Relaxed structures from a DFT study of these cases:
- an O vacancy with added N near the interface of amorphous HfO2 on amorphous In2O3
- an O vacancy near the interface of amorphous HfO2 on amorphous In2O3

They can include metastable forms and reference structures, such as a clean host or a free molecule. Learned potentials proposed many of the starting structures, and made any amorphous part.

A periodic cell (Hf40In52NO157, charge +3), relaxed in r2SCAN:
250
Lattice="11 0 0 0 11 0 0 0 26.2338" pbc="T T T"
O 7.787 3.711 0.021
O 10.878 9.501 0.035
O 9.549 7.162 0.33
Hf 7.709 8.129 0.274
O 5.814 9.391 0.304
O 0.067 4.556 0.443
Hf 5.782 5.374 0.36
In 1.912 5.657 0.53
O 4.044 6.324 0.465
In 9.802 0.248 0.645
O 1.056 0.816 0.598
O 7.713 0.918 0.728
O 2.776 3.661 0.985
O 2.793 9.683 1.098
In 4.194 8.19 1.339
In 5.75 0.281 1.432
In 0.815 2.885 1.436
O 3.816 1.251 1.602
O 6.683 6.985 1.62
O 8.675 9.38 1.668
O 9.931 1.988 1.91
In 10.812 8.297 1.918
O 1.676 7.241 2.023
In 7.943 2.832 2.099
O 5.667 4.509 2.14
In 2.166 0.135 2.476
O 6.143 1.941 2.689
In 4.249 3.016 2.731
O 1.086 4.745 2.915
O 0.27 10.132 3.075
O 8.292 4.641 3.165
O 1.419 1.934 3.299
O 4.362 7.431 3.326
O 5.695 10.13 3.276
In 7.576 9.171 3.376
In 6.505 5.918 3.486
In 10.216 5.301 3.626
O 10.134 7.42 3.74
In 2.438 6.386 3.773
In 10.351 1.409 3.94
O 8.318 1.928 4.114
O 3.58 4.481 4.18
O 7.252 7.546 4.512
O 2.758 10.514 4.491
In 6.401 0.9 4.601
O 4.386 1.964 4.672
In 1.665 3.567 4.672
O 10.514 3.401 4.802
In 4.317 8.999 4.784
In 0.88 9.531 5.033
O 7.975 10.388 4.98
O 2.328 7.989 5.253
In 8.329 3.59 5.439
O 6.452 4.997 5.431
O 1.382 5.542 5.582
O 10.831 0.427 5.694
O 9.299 5.464 5.695
In 9.038 7.489 5.66
In 4.86 3.671 5.834
In 3.281 0.811 6.138
O 6.749 2.393 6.207
O 5.185 10.659 6.151
O 1.922 2.516 6.463
O 4.713 7.865 6.549
O 10.457 8.844 6.479
In 9.116 10.534 6.66
In 10.864 4.824 6.961
In 2.705 6.676 6.99
In 6.074 6.303 7.139
O 7.654 7.83 7.239
O 4.25 5.14 7.277
O 9.728 3.022 7.435
In 0.431 1.535 7.549
O 4.299 2.265 7.48
O 1.987 10.812 7.606
In 5.825 9.302 7.777
In 6.115 1.33 7.855
O 7.521 10.74 8.043
O 1.637 4.923 8.153
O 10.28 6.418 8.209
O 10.267 0.026 8.403
In 3.045 3.529 8.519
O 7.36 5.143 8.609
O 1.851 7.613 8.643
In 0.496 9.175 8.557
In 8.508 7.038 9.005
O 5.767 7.607 9.038
O 4.837 10.9 8.999
In 8.748 3.429 9.295
O 1.622 2.072 9.407
In 2.78 0.226 9.581
O 6.717 2.386 9.582
In 0.77 5.972 9.713
O 9.677 8.776 9.686
O 10.443 4.331 10.02
In 8.807 10.769 9.955
O 4.157 4.069 10.191
In 6.111 4.534 10.19
O 1.437 9.889 10.435
O 9.415 1.775 10.608
In 5.73 0.804 10.804
O 6.915 10.06 10.764
In 6.105 8.059 10.959
In 0.428 2.822 11.08
O 8.025 7.125 11.07
O 7.822 4.24 11.337
O 3.75 0.839 11.37
O 1.628 4.654 11.495
O 0.446 7.06 11.463
O 3.57 7.24 11.776
In 9.701 8.226 11.802
O 5.705 5.953 11.919
In 1.939 8.537 11.903
In 3.601 5.071 11.951
O 9.214 10.295 12.051
In 8.394 2.554 12.37
O 6.774 1.243 12.531
O 1.062 1.553 12.813
O 10.255 3.608 12.863
In 7.663 5.742 12.857
In 0.173 5.47 12.956
O 6.173 8.69 12.975
In 3.189 1.747 13.112
O 4.403 3.399 13.183
In 7.378 10.385 13.227
O 9.409 6.777 13.406
O 0.23 8.915 13.365
O 3.203 9.002 13.525
In 10.601 10.889 13.477
Hf 4.656 7.562 13.594
O 9.311 1.552 14.035
O 7.24 3.739 14.193
O 1.488 4.004 14.237
O 3.806 5.747 14.153
O 6.371 6.287 14.522
Hf 0.178 2.602 14.623
O 8.776 9.503 14.656
O 3.831 0.603 14.764
Hf 5.257 4.3 14.81
O 0.589 6.372 14.851
In 2.406 10.043 15.088
O 0.699 0.46 15.213
O 6.941 0.481 15.233
Hf 10.286 7.979 15.182
Hf 2.259 5.417 15.52
Hf 8.027 2.372 15.556
O 9.727 3.709 15.643
O 4.947 8.2 15.607
O 3.515 3.727 15.942
O 1.016 8.772 15.93
O 8.852 6.552 16.137
O 5.929 2.718 16.223
Hf 5.074 0.912 16.343
O 3.028 7.174 16.294
N 3.804 8.458 16.325
Hf 6.82 6.889 16.462
Hf 8.152 10.288 16.53
O 9.281 1.003 16.581
O 0.92 2.483 16.61
O 5.515 5.315 16.716
O 9.728 9.054 16.927
O 7.056 8.701 17.129
Hf 9.336 4.87 17.242
O 8.023 3.34 17.435
O 1.715 5.029 17.413
Hf 0.113 0.83 17.461
O 3.476 0.954 17.58
Hf 2.55 3.142 17.681
Hf 1.969 8.297 17.679
O 6.187 10.981 17.701
Hf 6.229 4.053 18.042
O 0.276 7.237 18.106
O 7.543 5.718 18.201
O 0.9 10.123 18.242
O 4.448 3.251 18.546
O 8.522 10.413 18.702
O 10.524 4.457 18.779
O 1.483 1.688 18.98
Hf 9.989 8.769 18.957
O 3.103 9.286 18.996
O 10.061 1.585 19.071
O 5.657 7.712 19.083
Hf 6.618 9.521 19.079
O 2.76 6.865 19.294
Hf 1.08 5.797 19.415
Hf 2.847 0.195 19.467
O 8.256 7.966 19.508
O 2.176 3.951 19.648
O 6.037 4.53 20.091
Hf 0.186 2.951 20.158
Hf 7.021 6.53 20.25
O 4.927 10.177 20.252
Hf 4.006 8.05 20.386
Hf 8.911 0.608 20.457
Hf 4.154 3.549 20.544
O 10.361 10.018 20.499
O 7.144 1.81 20.604
O 0.05 7.488 20.566
O 3.816 1.556 20.704
O 7.293 10.232 21.028
O 8.477 5.198 21.087
O 0.274 4.9 21.203
O 1.869 10.76 21.277
O 9.547 2.517 21.361
O 5.424 7.025 21.436
Hf 5.697 0.635 21.606
Hf 7.451 3.541 21.779
Hf 0.763 9.11 21.811
O 3.248 4.713 21.904
O 2.651 8.106 21.919
O 1.109 2.464 21.969
Hf 9.871 6.45 22.047
O 7.88 7.49 22.046
O 5.372 2.847 22.178
O 9.258 0.204 22.469
O 9.987 8.508 22.77
O 4.226 10.973 22.803
Hf 2.439 1.058 22.89
Hf 8.098 9.575 22.918
Hf 1.379 4.413 23.005
O 6.426 4.938 22.967
O 0.745 6.48 23.096
Hf 10.201 1.831 23.33
Hf 6.366 6.925 23.374
O 6.764 0.382 23.493
O 8.154 2.893 23.523
Hf 4.459 4.419 23.574
O 6.169 8.94 23.573
O 2.989 2.848 23.787
O 4.481 6.484 23.825
O 1.147 9.08 23.85
O 0.774 0.641 23.883
Hf 2.583 7.331 23.941
O 10.774 3.709 23.984
O 9.354 6.243 24.022
O 2.527 5.229 24.482
Hf 5.007 10.312 24.576
Hf 10.472 7.922 24.795
O 3.122 0.47 24.909
O 3.515 8.919 24.895
O 8.56 9.038 24.851
O 9.332 1.254 25.071
Hf 7.385 1.857 25.117
O 6.874 6.606 25.34
O 5.115 3.839 25.41
In 9.465 4.721 25.43
O 5.494 1.093 25.615
O 1.292 7.326 25.585
Hf 1.774 10.136 25.597
In 3.616 2.266 25.883

A periodic cell (Hf40In52NO157, charge -1), relaxed in r2SCAN:
250
Lattice="11 0 0 0 11 0 0 0 26.2338" pbc="T T T"
O 10.915 9.484 0.051
Hf 7.751 8.185 0.237
O 5.9 9.499 0.235
Hf 5.535 5.442 0.261
O 9.546 7.148 0.298
O 0.015 4.572 0.38
In 9.868 0.239 0.626
O 1.134 0.795 0.572
O 3.909 6.476 0.628
In 1.81 5.713 0.65
O 7.753 0.895 0.765
O 2.729 3.669 0.998
O 2.899 9.621 1.236
In 5.739 0.359 1.376
In 0.774 2.922 1.433
In 4.488 8.297 1.528
O 3.782 1.264 1.593
O 8.727 9.393 1.676
O 6.571 7.369 1.798
O 9.935 1.987 1.877
In 7.943 2.885 2.033
In 10.711 8.342 1.962
O 5.61 4.655 2.079
O 1.471 7.24 2.18
In 2.169 0.148 2.501
O 6.101 2.041 2.626
In 4.196 3.098 2.658
O 0.995 4.727 2.883
O 0.255 10.172 3.126
O 8.23 4.694 3.163
O 5.642 10.119 3.166
O 1.377 1.941 3.31
In 7.504 9.094 3.316
In 6.451 5.982 3.488
O 4.318 7.46 3.502
In 10.168 5.35 3.657
O 9.906 7.446 3.741
In 2.399 6.452 3.846
In 10.297 1.399 3.901
O 8.267 1.955 4.045
O 3.49 4.538 4.151
In 6.358 0.923 4.523
O 2.742 10.525 4.51
O 4.307 2.038 4.591
O 7.111 7.593 4.626
In 1.575 3.602 4.667
O 10.425 3.408 4.754
In 4.331 9.046 4.938
O 7.969 10.405 4.855
In 0.875 9.606 5.114
In 8.279 3.601 5.409
O 6.392 5.037 5.422
O 2.292 8.034 5.362
O 1.238 5.581 5.567
O 10.755 0.465 5.688
O 9.234 5.479 5.738
In 8.934 7.508 5.706
In 4.797 3.719 5.778
In 3.243 0.881 6.099
O 6.683 2.422 6.136
O 5.173 10.784 6.066
O 1.838 2.564 6.464
O 10.394 8.855 6.474
In 9.042 10.551 6.594
O 4.694 8.001 6.744
In 2.62 6.713 7.043
In 10.752 4.872 7.062
O 4.152 5.198 7.195
In 6.003 6.322 7.151
O 7.613 7.854 7.322
O 4.243 2.347 7.422
O 9.655 3.007 7.405
In 0.347 1.529 7.54
O 1.903 10.85 7.503
In 6.015 1.316 7.758
O 7.482 10.815 7.934
O 1.572 4.999 8.148
In 5.907 9.258 8.098
O 10.161 6.483 8.315
O 10.182 10.99 8.397
In 2.945 3.546 8.492
O 7.31 5.038 8.576
In 0.305 9.108 8.604
O 1.762 7.651 8.682
O 4.68 10.907 8.859
In 8.315 6.992 9.139
O 5.824 7.355 9.112
In 8.666 3.357 9.292
O 1.538 2.075 9.372
In 2.647 0.195 9.5
O 6.622 2.273 9.549
In 0.715 5.993 9.775
O 9.546 8.757 9.766
O 10.43 4.272 9.866
In 8.671 10.723 9.957
O 4.019 4.147 10.138
In 6.024 4.383 10.152
O 6.714 9.807 10.251
O 1.314 9.903 10.429
O 9.345 1.71 10.627
In 5.655 0.568 10.737
In 0.344 2.86 11.066
In 5.711 7.809 11.095
O 7.861 7.149 11.204
O 3.668 0.781 11.252
O 7.816 4.17 11.257
O 1.59 4.718 11.481
O 0.386 7.123 11.495
O 3.586 7.375 11.682
O 5.691 5.724 11.804
In 9.561 8.213 11.884
In 1.899 8.583 11.931
In 3.588 5.247 11.973
O 8.883 10.247 12.116
O 6.689 1.09 12.427
In 8.252 2.512 12.38
O 0.978 1.58 12.733
O 10.206 3.638 12.817
O 5.674 8.998 12.757
In 3.117 1.83 12.901
In 7.578 5.717 12.86
O 4.324 3.456 13.026
In 0.169 5.495 13.001
O 0.047 9.021 13.331
In 10.447 10.996 13.321
O 9.397 6.69 13.432
In 7.107 10.288 13.478
O 2.944 9.15 13.636
O 9.235 1.603 14.019
O 7.19 3.793 14.132
O 3.964 5.852 14.136
O 1.438 4.122 14.266
Hf 4.568 8.063 14.254
O 6.516 6.958 14.425
Hf 0.13 2.688 14.6
O 3.693 0.987 14.664
Hf 5.132 4.114 14.766
O 0.743 6.544 14.77
O 8.577 9.286 14.781
O 0.474 0.573 15.139
In 2.264 10.445 15.097
O 7 0.525 15.214
Hf 10.354 8.043 15.186
O 5.257 9.549 15.316
Hf 2.386 5.6 15.524
Hf 7.938 2.334 15.614
O 9.678 3.691 15.647
O 3.482 3.832 15.874
O 1.019 8.909 15.851
O 3.366 7.387 16.088
O 5.903 2.701 16.193
O 9.125 6.478 16.161
Hf 4.907 0.446 16.278
Hf 7.167 6.921 16.305
O 5.825 5.369 16.39
O 9.197 0.94 16.632
O 0.916 2.532 16.573
Hf 8.116 10.214 16.594
O 9.744 9.001 17
N 3.255 10.276 17.026
Hf 9.372 4.787 17.301
O 7.02 8.559 17.337
Hf 0.086 0.857 17.439
O 1.858 5.204 17.418
Hf 2.298 8.498 17.385
O 8.037 3.289 17.496
O 6.407 0.046 17.617
Hf 2.596 3.148 17.665
O 3.863 1.542 17.755
Hf 6.214 4.112 17.897
O 7.594 5.739 18.151
O 0.645 7.394 18.173
O 0.877 10.179 18.297
O 4.325 3.975 18.457
O 10.622 4.494 18.774
O 1.494 1.648 18.857
O 8.531 10.203 18.851
Hf 2.913 0.082 19.046
Hf 10.294 8.781 19.017
O 10.048 1.592 19.051
Hf 6.519 9.713 19.118
O 3.056 8.839 19.289
Hf 1.226 5.867 19.402
O 5.833 7.895 19.549
O 2.07 3.888 19.63
O 3.206 6.126 19.82
O 9.061 7.348 19.824
O 4.857 10.706 19.782
O 6.22 4.519 20.001
Hf 0.225 2.957 20.114
Hf 7.185 6.45 20.207
Hf 8.889 0.593 20.455
Hf 4.067 3.968 20.458
O 3.701 1.897 20.594
O 7.179 1.88 20.578
Hf 4.025 7.668 20.633
O 10.445 10.115 20.575
O 0.493 7.668 20.691
O 7.098 10.333 21.044
O 2.155 10.751 21.12
Hf 5.446 0.99 21.224
O 0.276 5.035 21.175
O 9.581 2.522 21.332
O 8.452 5.207 21.311
O 5.515 6.523 21.578
Hf 7.443 3.552 21.832
Hf 9.898 6.681 21.846
Hf 0.901 9.34 21.906
O 1.117 2.574 21.96
O 5.331 3.039 22.048
O 7.826 7.626 21.983
O 3.135 4.762 22.056
O 2.835 8.094 22.18
O 9.1 0.246 22.434
O 4.464 0.199 22.738
Hf 2.489 1.108 22.686
O 10.02 8.615 22.75
Hf 8.005 9.594 22.923
Hf 1.276 4.51 23.039
Hf 10.209 1.793 23.237
O 0.717 0.394 23.269
O 6.528 4.746 23.328
O 0.589 6.491 23.285
Hf 6.577 6.764 23.413
O 8.138 2.686 23.476
Hf 4.447 4.373 23.608
O 6.099 8.786 23.565
O 2.989 2.798 23.831
O 6.968 0.109 23.943
O 9.131 6.323 23.902
O 1.217 9.005 23.945
O 10.701 3.668 23.974
O 4.63 6.375 24.085
Hf 2.684 7.293 24.094
O 2.476 5.23 24.544
Hf 5.069 10.304 24.519
Hf 10.493 7.882 24.729
O 3.013 0.341 24.761
O 8.592 8.994 24.829
O 3.62 8.863 25.002
O 9.471 1.217 25.061
Hf 7.455 1.723 25.125
In 9.396 4.775 25.337
O 4.93 3.848 25.515
O 6.884 6.598 25.511
O 5.42 1.159 25.591
O 1.341 7.401 25.7
Hf 1.894 9.943 25.721
In 3.477 2.165 25.852
O 7.834 3.647 26.213

A periodic cell (Hf40In52NO157, net moment 1 μB), relaxed in r2SCAN:
250
Lattice="11 0 0 0 11 0 0 0 26.2338" pbc="T T T"
O 10.889 9.501 0.012
Hf 7.724 8.15 0.211
Hf 5.582 5.493 0.327
O 9.532 7.16 0.265
O 5.845 9.48 0.258
O 10.998 4.586 0.407
O 3.897 6.465 0.528
In 9.845 0.245 0.631
O 1.072 0.843 0.571
In 1.814 5.71 0.567
O 7.739 0.882 0.746
O 2.726 3.692 0.994
O 2.799 9.683 1.117
In 5.734 0.355 1.391
In 0.768 2.925 1.42
In 4.329 8.303 1.421
O 3.785 1.283 1.595
O 6.504 7.2 1.645
O 8.669 9.346 1.67
O 9.909 1.998 1.892
In 10.724 8.33 1.898
In 7.931 2.874 2.043
O 5.581 4.616 2.105
O 1.51 7.25 2.079
In 2.127 0.158 2.451
O 6.102 2.027 2.642
In 4.19 3.078 2.7
O 1.013 4.756 2.9
O 8.256 4.731 3.032
O 0.201 10.19 3.064
O 5.623 10.169 3.222
O 1.374 1.959 3.292
In 7.486 9.179 3.333
O 4.256 7.503 3.398
In 6.498 5.942 3.454
In 10.154 5.342 3.62
O 10.034 7.464 3.748
In 2.36 6.441 3.787
In 10.289 1.43 3.915
O 8.248 1.996 4.091
O 3.5 4.514 4.178
O 7.16 7.577 4.507
O 2.676 10.559 4.502
In 6.337 0.948 4.569
O 4.344 1.997 4.65
In 1.573 3.608 4.667
O 10.428 3.421 4.766
In 4.231 9.046 4.855
O 7.892 10.431 4.938
In 0.787 9.584 5.033
O 2.237 8.044 5.281
O 6.413 5.004 5.413
In 8.294 3.58 5.51
O 1.268 5.589 5.566
O 10.711 0.466 5.692
O 9.227 5.49 5.675
In 8.956 7.52 5.656
In 4.796 3.71 5.818
In 3.197 0.865 6.137
O 6.688 2.38 6.224
O 5.09 10.68 6.166
O 1.83 2.552 6.443
O 10.365 8.892 6.473
O 4.613 7.906 6.642
In 8.988 10.549 6.663
In 10.754 4.937 7.019
In 2.619 6.728 6.993
In 6.018 6.331 7.146
O 4.175 5.19 7.237
O 7.579 7.884 7.192
O 9.629 3.098 7.422
In 0.324 1.582 7.533
O 4.208 2.33 7.468
O 1.878 10.888 7.611
In 5.998 1.358 7.884
In 5.717 9.322 7.884
O 1.568 5.02 8.133
O 7.397 10.756 8.074
O 10.084 6.468 8.299
O 10.115 0.101 8.398
In 2.964 3.605 8.542
O 7.279 5.137 8.586
O 1.698 7.697 8.58
In 0.37 9.271 8.579
O 4.698 10.944 9.018
In 8.269 7.157 9.088
O 5.935 7.63 9.113
In 8.691 3.481 9.332
O 1.504 2.158 9.362
In 2.655 0.337 9.609
O 6.622 2.369 9.613
In 0.702 6.065 9.711
O 9.558 8.855 9.694
O 10.447 4.356 9.96
In 8.612 10.797 9.993
O 4.04 4.176 10.188
In 6.031 4.478 10.174
O 1.337 9.977 10.446
O 9.325 1.797 10.63
O 6.677 10.002 10.836
In 5.574 0.805 10.878
In 0.352 2.886 11.081
O 7.915 7.288 11.184
In 5.686 7.994 11.167
O 7.835 4.262 11.283
O 3.574 7.428 11.27
O 3.594 1.107 11.357
O 0.452 7.155 11.448
O 1.662 4.737 11.521
O 5.73 5.883 11.738
In 9.677 8.266 11.812
In 1.992 8.597 11.864
In 3.651 5.403 11.967
O 9.027 10.284 12.063
In 8.278 2.593 12.42
O 6.723 1.198 12.516
O 0.959 1.594 12.729
In 7.664 5.843 12.754
O 10.231 3.684 12.861
In 0.22 5.512 12.942
In 3.034 2.231 13.048
O 4.464 3.673 13.122
O 5.85 8.685 13.182
In 7.199 10.271 13.238
In 10.497 0.013 13.296
O 0.204 9.057 13.294
O 9.492 6.795 13.408
O 3.12 9.083 13.553
O 9.271 1.584 14.007
O 7.232 3.566 14.149
O 3.952 6.059 14.145
O 1.606 3.929 14.211
O 3.608 1.006 14.64
Hf 0.128 2.663 14.605
O 6.674 6.093 14.572
O 0.771 6.445 14.735
Hf 4.558 8.085 14.689
O 8.727 9.299 14.69
Hf 5.391 4.359 14.801
In 2.215 10.419 14.829
O 0.492 0.553 15.123
Hf 10.432 8.042 15.123
O 6.912 0.401 15.152
Hf 2.419 5.515 15.522
Hf 7.953 2.259 15.599
O 9.704 3.674 15.643
O 1.2 8.825 15.724
O 3.595 3.874 15.933
O 6.162 8.45 15.879
N 3.961 9.741 16.046
Hf 4.949 0.675 16.194
O 5.926 2.677 16.232
O 9.24 6.565 16.261
O 3.348 7.162 16.337
Hf 7.159 6.868 16.453
Hf 8.094 10.119 16.489
O 9.143 0.88 16.586
O 0.904 2.451 16.598
O 5.709 5.396 16.709
O 10.065 9.43 16.899
Hf 9.416 4.771 17.288
Hf 0.092 0.773 17.402
O 1.721 5.067 17.37
Hf 2.3 8.528 17.374
O 8.057 3.27 17.465
O 6.253 10.751 17.483
O 3.685 1.216 17.645
Hf 2.578 3.14 17.651
O 7.861 8.402 17.757
O 1.539 10.433 17.863
Hf 6.255 4.025 17.997
O 0.658 7.503 18.132
O 7.667 5.648 18.245
O 4.41 3.495 18.55
O 10.609 4.469 18.801
Hf 9.931 8.639 18.8
O 8.487 10.413 18.813
O 10.091 1.572 19.041
O 1.503 1.687 18.954
Hf 6.584 9.691 19.121
O 3.188 9.055 19.188
Hf 2.937 0.17 19.356
Hf 1.214 5.845 19.369
O 5.855 7.85 19.365
O 2.139 3.908 19.638
O 3.155 6.289 19.569
O 9.077 7.208 19.902
O 4.974 10.725 19.914
Hf 0.25 2.941 20.133
O 6.157 4.48 20.085
Hf 7.164 6.415 20.216
O 10.514 9.908 20.24
Hf 8.953 0.609 20.428
Hf 4.105 3.683 20.522
Hf 4.042 7.686 20.506
O 7.217 1.804 20.594
O 0.531 7.426 20.66
O 3.688 1.717 20.773
O 7.199 10.244 21.057
O 0.3 4.92 21.191
O 1.948 10.76 21.205
O 9.594 2.495 21.344
O 8.447 5.143 21.293
Hf 5.634 0.785 21.532
O 5.496 6.665 21.508
Hf 0.865 9.109 21.726
Hf 7.465 3.496 21.829
Hf 9.919 6.539 21.837
O 1.104 2.474 21.993
O 3.21 4.73 21.984
O 7.817 7.601 21.993
O 2.807 8.073 22.046
O 5.387 2.861 22.15
O 9.342 0.125 22.374
O 10.03 8.532 22.639
O 4.272 10.936 22.732
Hf 2.483 1.067 22.819
Hf 8.061 9.563 22.882
Hf 1.333 4.45 23.022
O 6.479 4.787 23.201
O 0.662 6.463 23.219
Hf 10.245 1.79 23.286
Hf 6.507 6.807 23.379
O 6.801 0.323 23.519
O 8.222 2.776 23.513
Hf 4.457 4.401 23.615
O 6.176 8.836 23.64
O 0.827 0.6 23.821
O 3.009 2.825 23.815
O 1.175 9.042 23.817
O 9.221 6.287 23.895
O 10.767 3.659 24.006
O 4.582 6.439 23.971
Hf 2.644 7.315 24.006
O 2.514 5.234 24.511
Hf 5.046 10.31 24.536
Hf 10.489 7.876 24.683
O 8.597 9.018 24.799
O 3.152 0.433 24.869
O 3.544 8.917 24.914
O 9.376 1.123 25.022
Hf 7.449 1.771 25.102
In 9.411 4.754 25.326
O 6.906 6.56 25.422
O 4.992 3.889 25.511
O 5.499 1.136 25.584
O 1.298 7.387 25.608
Hf 1.799 10.088 25.56
In 3.552 2.248 25.877
O 7.851 3.601 26.185

A periodic cell (Hf40In52NO157, net moment 1 μB), relaxed in r2SCAN:
250
Lattice="11 0 0 0 11 0 0 0 26.2338" pbc="T T T"
O 7.833 3.668 -0.002
O 10.898 9.489 0.034
Hf 7.735 8.166 0.226
O 5.896 9.49 0.237
Hf 5.573 5.463 0.308
O 9.537 7.114 0.256
O 0.037 4.581 0.391
In 9.874 0.253 0.638
O 1.116 0.806 0.588
In 1.827 5.724 0.627
O 3.916 6.481 0.579
O 7.758 0.888 0.786
O 2.742 3.686 1.012
O 2.868 9.641 1.184
In 5.744 0.356 1.397
In 0.786 2.93 1.441
In 4.441 8.301 1.507
O 3.789 1.27 1.608
O 6.534 7.269 1.715
O 8.716 9.344 1.665
O 9.937 2.005 1.891
In 10.73 8.338 1.944
In 7.944 2.882 2.055
O 5.599 4.632 2.105
O 1.502 7.249 2.148
In 2.164 0.147 2.49
O 6.107 2.031 2.65
In 4.196 3.087 2.69
O 1.009 4.744 2.901
O 0.246 10.172 3.106
O 8.233 4.701 3.158
O 5.64 10.101 3.165
O 1.388 1.949 3.312
In 7.518 9.122 3.32
In 6.446 5.976 3.489
O 4.314 7.458 3.476
In 10.169 5.348 3.657
O 9.954 7.451 3.742
In 2.391 6.444 3.836
In 10.307 1.418 3.912
O 8.274 1.964 4.069
O 3.498 4.534 4.171
In 6.359 0.929 4.546
O 2.736 10.525 4.503
O 4.318 2.028 4.614
O 7.134 7.593 4.584
In 1.584 3.605 4.678
O 10.435 3.418 4.769
In 4.319 9.039 4.921
O 7.964 10.417 4.864
In 0.865 9.595 5.089
O 2.29 8.031 5.345
In 8.281 3.608 5.427
O 6.394 5.04 5.428
O 1.255 5.583 5.581
O 10.763 0.463 5.685
O 9.236 5.486 5.733
In 8.944 7.512 5.695
In 4.801 3.717 5.796
In 3.243 0.869 6.106
O 5.172 10.761 6.077
O 6.686 2.428 6.155
O 1.846 2.558 6.468
O 10.396 8.861 6.47
In 9.048 10.556 6.597
O 4.687 7.982 6.723
In 2.626 6.714 7.038
In 10.761 4.879 7.05
O 4.157 5.19 7.218
In 6.004 6.318 7.158
O 7.611 7.856 7.301
O 4.242 2.336 7.437
O 9.661 3.019 7.413
In 0.351 1.536 7.54
O 1.902 10.845 7.518
In 6.02 1.323 7.775
O 7.482 10.812 7.938
In 5.895 9.267 8.058
O 1.572 4.996 8.157
O 10.162 6.483 8.305
O 10.184 0.001 8.395
In 2.953 3.553 8.499
O 7.311 5.048 8.587
In 0.326 9.127 8.59
O 1.768 7.655 8.681
O 4.689 10.904 8.867
In 8.322 7.009 9.124
O 5.831 7.383 9.1
In 8.672 3.374 9.293
O 1.54 2.083 9.377
In 2.656 0.207 9.502
O 6.632 2.282 9.562
In 0.711 6.003 9.767
O 9.561 8.763 9.754
O 10.42 4.296 9.897
In 8.677 10.728 9.947
O 4.027 4.139 10.155
In 6.03 4.389 10.162
O 6.726 9.822 10.282
O 1.319 9.914 10.432
O 9.354 1.72 10.623
In 5.662 0.581 10.738
In 0.347 2.868 11.059
In 5.734 7.827 11.085
O 7.877 7.154 11.198
O 3.675 0.791 11.253
O 7.816 4.178 11.276
O 1.599 4.721 11.495
O 0.4 7.125 11.496
O 3.612 7.386 11.695
O 5.699 5.741 11.809
In 9.579 8.217 11.869
In 1.916 8.582 11.908
In 3.596 5.259 11.967
O 8.913 10.255 12.106
O 6.696 1.098 12.434
In 8.265 2.509 12.367
O 0.978 1.592 12.731
O 10.208 3.643 12.827
O 5.714 8.967 12.786
In 3.113 1.86 12.883
In 7.585 5.726 12.861
O 4.322 3.478 13.044
In 0.174 5.501 12.999
In 10.471 0.005 13.309
O 0.062 9.027 13.332
O 9.405 6.707 13.438
In 7.15 10.287 13.439
O 2.957 9.126 13.627
O 9.237 1.601 14.015
O 7.178 3.802 14.159
O 3.956 5.865 14.158
Hf 4.576 8.044 14.242
O 1.434 4.125 14.284
O 6.513 6.919 14.457
O 3.695 0.974 14.624
Hf 0.12 2.695 14.593
Hf 5.124 4.125 14.782
O 0.741 6.548 14.779
O 8.596 9.298 14.774
In 2.266 10.442 15.045
O 0.497 0.587 15.14
O 7.009 0.514 15.194
Hf 10.355 8.05 15.17
O 5.262 9.539 15.32
Hf 2.379 5.603 15.532
Hf 7.934 2.344 15.596
O 9.663 3.702 15.639
O 1.03 8.925 15.842
O 3.47 3.827 15.895
O 3.34 7.396 16.131
Hf 4.975 0.455 16.195
O 5.883 2.666 16.19
O 9.118 6.498 16.183
Hf 7.151 6.903 16.337
O 5.781 5.359 16.444
O 9.194 0.953 16.625
O 0.86 2.544 16.6
Hf 8.127 10.223 16.583
N 3.427 10.189 16.919
O 9.78 9.048 16.994
Hf 9.368 4.787 17.299
O 7.045 8.571 17.325
O 1.837 5.171 17.421
Hf 2.236 8.497 17.406
Hf 0.067 0.883 17.459
O 8.024 3.286 17.483
O 6.404 0.063 17.616
O 3.624 1.34 17.632
Hf 2.544 3.135 17.666
Hf 6.214 4.084 17.912
O 0.642 7.388 18.147
O 7.594 5.721 18.161
O 1.023 10.235 18.219
O 4.353 3.697 18.465
O 10.612 4.493 18.779
O 8.53 10.206 18.849
O 1.442 1.667 18.927
Hf 10.241 8.741 19.002
O 10.012 1.598 19.066
Hf 6.518 9.717 19.102
Hf 2.856 0.09 19.224
O 2.976 8.891 19.334
Hf 1.225 5.838 19.398
O 5.808 7.894 19.482
O 2.071 3.884 19.639
O 3.219 6.127 19.734
O 9.02 7.364 19.79
O 4.844 10.666 19.805
O 6.159 4.538 19.997
Hf 0.2 2.959 20.152
Hf 7.155 6.457 20.204
Hf 8.892 0.59 20.47
O 3.703 1.814 20.546
Hf 4.064 3.883 20.458
O 10.489 10.072 20.509
O 7.173 1.859 20.578
O 0.471 7.578 20.641
Hf 4.022 7.651 20.591
O 7.107 10.328 21.045
O 0.271 4.995 21.182
O 2.062 10.781 21.22
Hf 5.451 0.942 21.263
O 8.438 5.189 21.264
O 9.554 2.524 21.352
O 5.507 6.581 21.55
Hf 7.438 3.534 21.825
Hf 0.909 9.198 21.841
Hf 9.876 6.627 21.859
O 1.092 2.531 21.992
O 5.307 2.989 22.037
O 3.137 4.745 22.026
O 7.824 7.616 21.972
O 2.805 8.06 22.129
O 9.191 0.213 22.434
O 10.03 8.588 22.701
O 4.421 0.166 22.753
Hf 2.456 1.104 22.828
Hf 8.01 9.601 22.926
Hf 1.282 4.503 23.047
O 0.606 6.501 23.247
Hf 10.201 1.827 23.296
O 6.495 4.764 23.253
Hf 6.552 6.786 23.398
O 8.12 2.704 23.485
Hf 4.44 4.4 23.605
O 6.113 8.806 23.571
O 0.766 0.569 23.68
O 2.99 2.829 23.848
O 6.966 0.15 23.898
O 9.153 6.314 23.876
O 1.207 9.042 23.888
O 10.684 3.715 23.983
O 4.608 6.412 24.02
Hf 2.68 7.314 24.078
O 2.485 5.246 24.533
Hf 5.083 10.323 24.543
Hf 10.492 7.891 24.707
O 3.107 0.389 24.84
O 8.594 8.985 24.811
O 3.595 8.901 24.955
O 9.437 1.245 25.092
Hf 7.449 1.756 25.149
In 9.398 4.829 25.389
O 4.96 3.887 25.507
O 6.897 6.578 25.462
O 5.456 1.177 25.62
O 1.323 7.407 25.662
Hf 1.859 10.017 25.665
In 3.53 2.218 25.885
